PET-MAD-S 1.6 (machine-learned potential) run on CsKAgInCl6 (P4/nmm) finished: energy of formation = -1.65 eV per atom
DFT-PBE run on ZrGeSi4N8 (Pm) finished: hole mass (harmonic mean over directions) = 1.252 m_e
GFN1-xTB (tight binding) run on ZrTi5N6 (C2/m) finished: shear modulus (Hill average) = 112.0 GPa, Young's modulus (Hill average) = 289.3 GPa
DFT-PBE run on Sr2TiPbO6 (Amm2) (remark: doubtful) finished: mean electron mass = 0.81 electron masses
WC run on TlPbCl₂Br (Pmma, orthorhombic) (remark: doubtful: it includes the strain energy of another functional's geometry) finished: energy of formation = -0.97 eV per atom
DFT-r2SCAN run on Zn2SSe (R-3m) finished: density of states within about 0.2 eV of the Fermi level = 0.122 states/eV per atom
LAK run on BeCd₂Te₃ (P3m1, trigonal) finished: volume = 32.7 Å³ per atom
DFT-PBEsol run on TaV₂NbSi₄ (Pmmm, orthorhombic), pressure: 8 GPa finished: density of states within about 0.2 eV of the Fermi level = 0.616 states/eV per atom
DFT-PBE run on HfVO₄ (Cmmm, orthorhombic), +2.25% uniaxial strain parallel to [001] finished: net moment = 0.17 μB per atom
DFT-PBE run on 8H-SiC, -1.5% isotropic strain within the (0001) plane finished: strain normal to the (0001) plane = 0.317 %
r2SCAN+D3(BJ) run on Se (P2₁/c, monoclinic), -0.5% isotropic strain within the (001) plane finished: theoretical smallest direct gap = 1.483 eV [expt.: unstrained Se (β, P21/c): band gap = 1.74 eV]
DFT-r2SCAN run on 2H-WSe2 (P63/mmc) finished: theoretical band gap = 0.98 eV [expt.: band gap = 1.2 eV (2H, bulk, indirect)]
DFT-PBEsol run on IrCoAl₂ (P4/mmm, tetragonal) finished: density of states within about 0.2 eV of the Fermi level = 0.324 states/eV per atom, mean Fermi velocity = 3.780 10⁵ m/s, spin polarisation near the Fermi level = 16.04 %, largest spin moment on one atom = 0.233 μB
GW (G₀W₀@LDA) run on HfO₂ (P4₂/nmc, tetragonal) finished: theoretical band gap = 6.53 eV [expt.: HfO2 (monoclinic, P21/c): band gap = 5.7 eV]
DFT-PBEsol run on pseudocubic CdIn₂Se₄, under uniaxial strain of -3.6% in the [100] direction, other dimensions fixed (remark: doubtful) finished: mean electronic relative permittivity = 8.318, long-wavelength refractive index (mean over directions) = 2.884
DFT-PBEsol run on Cd₆S₂Se₃Te (P31m, trigonal), +2.4% uniaxial strain parallel to [0001] finished: energy relative to the unstrained cell = 2.838 meV/atom, uniaxial stress, positive in tension = 1.491 GPa
DFT-PBEsol run on PbH₄ (Cmcm, orthorhombic) finished: density = 6.102 g/cm³, mean distance to the nearest neighbour = 1.129 Å, lattice constant a = 3.914 Å, lattice constant b = 11.93 Å, lattice constant c = 4.926 Å, mean distance from the Pb site to its 3 nearest neighbours = 2.892 Å
revTPSS run on Ni₄AgCuSn₂ (P4/mmm, tetragonal) (remark: doubtful: it includes the strain energy of another functional's geometry) finished: energy of formation = -0.18 eV per atom
r2SCAN+rVV10 run on WRu₃ (Pm3̄m, cubic) finished: volume = 14.1 Å³ per atom
PW91 run on MgCdZn₂Se₄ (Cm, monoclinic) finished: hole mass (harmonic mean over directions) = 0.303 m_e
PET-OMat-S (machine-learned potential) run on Fe3Co2Ni (P4/mmm), -1.2% biaxial strain in the (001) plane finished: volume = 11.4 Å³ per atom
DFT-PBE run on CoNi₄Si₁₀ (I4/mmm, tetragonal), +1% isotropic strain within the (001) plane finished: strain normal to the (001) plane = -1.403 %
revTPSS run on AsTe (Fm3̄m, cubic), -0.5% isotropic strain within the (001) plane finished: volume = 25.1 Å³ per atom
MACE-MPA-0 (machine-learned potential) run on Pb₂ZrGeO₆ (Amm2, orthorhombic) finished: energy of formation = -2.07 eV per atom